Calculated properties

When ZnMgLa (space group P-6m2, No. 187) is calculated with r²SCAN, the unscreened plasma energy of the conduction electrons is 4.01 eV, the smallest principal Drude plasma energy ħω_p is 3.39 eV, the first (lowest) plasmon energy is 11.75 eV, the localized surface plasmon resonance quality factor −ε1/ε2 at 633 nm is 0.61, the absorptance averaged over the solar spectrum in the opaque limit is 34 % and the T_vis of a 10 nm film is 28 %.

We ran r²SCAN on RhHo2Ge2 (space group C2/m, No. 12) and found that its unscreened plasma energy of the conduction electrons is 2.87 eV, its smallest principal Drude plasma energy ħω_p is 2.28 eV, its first (lowest) plasmon energy is 15.88 eV, its absorptance averaged over the solar spectrum in the opaque limit is 51 %, its T_vis of a 10 nm film is 32 % and its hyperbolic spectral bandwidth Δ(ħω) is 0.00 eV.

When RhNiGe (space group Pnma, No. 62) is calculated with r²SCAN, the unscreened plasma energy of the conduction electrons is 2.73 eV, the smallest principal Drude plasma energy ħω_p is 2.36 eV, the first (lowest) plasmon energy is 19.86 eV, the absorptance averaged over the solar spectrum in the opaque limit is 46 %, the T_vis of a 10 nm film is 26 % and the hyperbolic spectral bandwidth Δ(ħω) is 0.00 eV.

When Sn4AgRh3La2 (space group P-4m2, No. 115) is calculated with r²SCAN, the unscreened plasma energy of the conduction electrons is 4.02 eV, the smallest principal Drude plasma energy ħω_p is 2.85 eV, the first (lowest) plasmon energy is 13.42 eV, the localized surface plasmon resonance quality factor −ε1/ε2 at 633 nm is 0.09, the absorptance averaged over the solar spectrum in the opaque limit is 42 % and the T_vis of a 10 nm film is 37 %.

We ran r²SCAN on PdCo2Y3 (space group P4/mmm, No. 123) and found that its unscreened plasma energy of the conduction electrons is 4.49 eV, its smallest principal Drude plasma energy ħω_p is 4.14 eV, its first (lowest) plasmon energy is 11.90 eV, its absorptance averaged over the solar spectrum in the opaque limit is 48 %, its T_vis of a 10 nm film is 28 % and its hyperbolic spectral bandwidth Δ(ħω) is 0.00 eV.

When RuMg2Sc2 (space group I4/mmm, No. 139) is calculated with r²SCAN, the unscreened plasma energy of the conduction electrons is 4.44 eV, the smallest principal Drude plasma energy ħω_p is 4.02 eV, the first (lowest) plasmon energy is 11.93 eV, the localized surface plasmon resonance quality factor −ε1/ε2 at 633 nm is 0.27, the absorptance averaged over the solar spectrum in the opaque limit is 39 % and the T_vis of a 10 nm film is 26 %.

When LaPO (space group Cmcm, No. 63) is calculated with r²SCAN, the unscreened plasma energy of the conduction electrons is 3.36 eV, the smallest principal Drude plasma energy ħω_p is 0.29 eV, the first (lowest) plasmon energy is 2.21 eV, the energy width of the transparent range above the plasmon is 0.24 eV, the absorptance averaged over the solar spectrum in the opaque limit is 63 % and the T_vis of a 10 nm film is 88 %.

When HfFe4Zn (space group F-43m) is calculated with r²SCAN, the unscreened plasma energy of the conduction electrons is 3.68 eV, the first (lowest) plasmon energy is 16.18 eV, the localized surface plasmon resonance quality factor −ε1/ε2 at 633 nm is 0.06, the absorptance averaged over the solar spectrum in the opaque limit is 38 %, the T_vis of a 10 nm film is 22 % and the mean ε2 over 800–2500 nm (interband only, no Drude term) is 58.

We ran r²SCAN on ZnRh2B (space group R3m, No. 160) and found that its unscreened plasma energy of the conduction electrons is 6.10 eV, its smallest principal Drude plasma energy ħω_p is 6.02 eV, its first (lowest) plasmon energy is 13.12 eV, its localized surface plasmon resonance quality factor −ε1/ε2 at 633 nm is 0.08, its absorptance averaged over the solar spectrum in the opaque limit is 42 % and its T_vis of a 10 nm film is 35 %.

When CuNiSc2C (space group P4/mmm, No. 123) is calculated with r²SCAN, the unscreened plasma energy of the conduction electrons is 4.46 eV, the smallest principal Drude plasma energy ħω_p is 4.10 eV, the first (lowest) plasmon energy is 14.28 eV, the absorptance averaged over the solar spectrum in the opaque limit is 48 %, the T_vis of a 10 nm film is 32 % and the hyperbolic spectral bandwidth Δ(ħω) is 0.00 eV.

We ran r²SCAN on Cu11Ca3 (space group Immm, No. 71) and found that its unscreened plasma energy of the conduction electrons is 5.27 eV, its smallest principal Drude plasma energy ħω_p is 4.18 eV, its first (lowest) plasmon energy is 7.52 eV, its localized surface plasmon resonance quality factor −ε1/ε2 at 633 nm is 1.0, its absorptance averaged over the solar spectrum in the opaque limit is 29 % and its T_vis of a 10 nm film is 39 %.

We ran r²SCAN on Ir5MoMg2B2 (space group P4/mbm, No. 127) and found that its unscreened plasma energy of the conduction electrons is 3.75 eV, its smallest principal Drude plasma energy ħω_p is 2.92 eV, its first (lowest) plasmon energy is 17.10 eV, its absorptance averaged over the solar spectrum in the opaque limit is 47 %, its T_vis of a 10 nm film is 22 % and its hyperbolic spectral bandwidth Δ(ħω) is 0.15 eV.